{"compound": "am-InGaZnO4", "system": "O atom (bonded to 2 In and 2 Zn; 3.97 Å from the defect) at interstitial H (charge +1; as a hydroxyl; nearest metals Zn at 2.3 Å, Zn at 2.3 Å, Zn at 2.5 Å, In at 2.6 Å and Ga at 2.9 Å)", "method": "HSE06 on r²SCAN geometries", "remark": "such values missed their lab check; a learned potential made the glass", "¹⁷O QCC (C_Q) [MHz]": 3.17}